Simulation summary

According to RPBE on r2SCAN+rVV10 geometries, Al adatom on freestanding perfect graphene, biaxially stretched by 6% (remark: the same calculation in r2SCAN+rVV10 missed its lab check) has a binding energy (at its deepest site, against the free atom, positive if bound) of 1.13 eV and an energy relative to the free atom (at the transition state for passing through) of 5.27 eV.
According to transition-state theory on ωB97M-V//r2SCAN+rVV10, the reaction O-H* + Si3H8 → O-SiH2(SiH3)* + SiH4 on a-SiO₂ (4.1 OH/nm²) (1.45 nm² surface unit cell, gas-phase pressure of 10 Pa) (remark: r2SCAN+rVV10 missed its lab check on sticking probabilities; one patch of a glass that a learned potential made; the slab has a lower form; with estimated vibrations) has a log10 of the rate constant of the reaction from the adsorbed state in s⁻¹ (250 °C) of -6.6.
At the harmonic transition-state theory on r2SCAN+rVV10//rev-vdW-DF2 level, the reaction Rh(C2H4)2(Cp)* → Rh(cyclo[CCHCHCHCH])(C2H4)2* + H* on Rh(111) precovered with 10.2 O per nm² (surface cell area 1.57 nm²) (remark: the same calculation in rev-vdW-DF2 missed its lab check on clean surfaces' barriers; any barrier to entering the layer is left out; the slab's lower magnetic state isn't used; may be too fast, as any rise to the separated fragments isn't counted) shows a log10 of the reaction probability per collision from the gas (300 °C, if the layer doesn't block it) of 0.0.
According to r2SCAN-D4//ωB97X-D3(BJ), the gas-phase electron-impact dissociative ionization e + NCl₂ → NCl⁺ + Cl + 2e (remark: not checked against measurements) has a thermochemical threshold energy at 0 K of 13.01 eV.